[MACE-MPA-0 (machine-learned potential)] monoclinic PtCo8RhNi in Cm: volume = 11.8 Å^3/atom
[r²SCAN] orthorhombic GaNb4Te6Se2 in Imm2, neutral missing Se atom, supercell size: 26 atoms (remark: doubtful: the average over energy may be far from the value at the Fermi level itself, and can even change the other way): D(E) averaged from about 0.4 eV below to about 0.4 eV above EF = 0.409 states/eV per atom
[r2SCAN+D3(BJ)-ATM] triclinic Ga2HgSe3Te in P1, neutral missing Ga atom (site 2 of 2), relative to the pure elements, supercell of 35 atoms (remark: doubtful: it includes the strain energy of another functional's geometry): formation enthalpy = 3.12 eV
[r²SCAN] orthorhombic PtReHf2 in Cmmm: cell parameter a = 4.704 Å, cell parameter along the b axis = 4.709 Å, c = 6.396 Å, density = 17.30 g/cc, mean nearest-neighbour (NN) spacing = 2.834 Å, average bond length from Re to its 8 closest atoms = 2.824 Å
[DFT-LDA] monoclinic ZrHfSeTe3 in Cm, freestanding sheet, 1L: D(E) averaged from about 0.2 eV below to about 0.2 eV above EF = 0.228 states/eV per atom
[MS0] double perovskite Sr2AlTaO6 in Fm-3m, In substituting for Ta, 1 in 4: maximum spin magnetic moment on a single atom = 0.148 μ_B
[HSE] tetragonal In2ZnTi9 in P4/mmm, neutral O interstitial defect, supercell size: 24 atoms: D(E) averaged from about 0.4 eV below to about 0.4 eV above EF = 0.688 states/eV per atom
[GGA-PBEsol] orthorhombic Co2Mn in Cmcm, (010) facet, 6.3 Å thick film: mean nearest-neighbour (NN) spacing = 2.384 Å, height difference between the highest and lowest nuclei in the film = 4.840 Å, minimum nearest-neighbour distance = 2.382 Å